Q: What does PET-MAD, harmonic, on a structure that the potential relaxed and DFT didn't give for Sr3SnOSe4 in Pca21, orthorhombic?
A: The lowest zone-center optical phonon frequency (MLIP, imaginary shown as negative) is 39 1/cm, the ω_max(Γ) (MLIP, no LO-TO splitting) is 615 1/cm, the lowest phonon frequency at cell-doubling wavevectors from a machine-learning potential (negative if imaginary) is 26 1/cm, the frequency of the most unstable phonon mode with a machine-learned interatomic potential (negative, or 0 if all modes are stable) is 0 1/cm, the highest phonon wavenumber calculated with a machine-learning force field is 617 1/cm and the MLIP-predicted mean phonon wavenumber is 151 1/cm.

Q: What does PET-MAD, harmonic, on a structure that the potential relaxed and DFT didn't give for scandium nickel silicide (ScNi4Si3) in Amm2, orthorhombic?
A: The lowest zone-center optical phonon frequency (MLIP, imaginary shown as negative) is 26 1/cm, the ω_max(Γ) (MLIP, no LO-TO splitting) is 523 1/cm, the lowest phonon frequency at cell-doubling wavevectors from a machine-learning potential (negative if imaginary) is 13 1/cm, the frequency of the most unstable phonon mode with a machine-learned interatomic potential (negative, or 0 if all modes are stable) is 0 1/cm, the highest phonon wavenumber calculated with a machine-learning force field is 525 1/cm and the MLIP-predicted mean phonon wavenumber is 246 1/cm.

Task: estimate the PET-MAD, harmonic, on a structure that the potential relaxed and DFT didn't result for Au2TaF3 in P21/m.
Answer: lowest zone-center optical phonon frequency (MLIP, imaginary shown as negative) 1 1/cm, ω_max(Γ) (MLIP, no LO-TO splitting) 744 1/cm, lowest phonon frequency at cell-doubling wavevectors from a machine-learning potential (negative if imaginary) -15 1/cm, frequency of the most unstable phonon mode with a machine-learned interatomic potential (negative, or 0 if all modes are stable) -15 1/cm and highest phonon wavenumber calculated with a machine-learning force field 744 1/cm

Task: estimate the PET-MAD, harmonic, on a structure that the potential relaxed and DFT didn't result for GaHfSbO6 in Pna21, orthorhombic.
Answer: lowest zone-center optical phonon frequency (MLIP, imaginary shown as negative) 72 1/cm, ω_max(Γ) (MLIP, no LO-TO splitting) 799 1/cm, lowest phonon frequency at cell-doubling wavevectors from a machine-learning potential (negative if imaginary) 44 1/cm, frequency of the most unstable phonon mode with a machine-learned interatomic potential (negative, or 0 if all modes are stable) 0 1/cm, highest phonon wavenumber calculated with a machine-learning force field 804 1/cm and MLIP-predicted mean phonon wavenumber 394 1/cm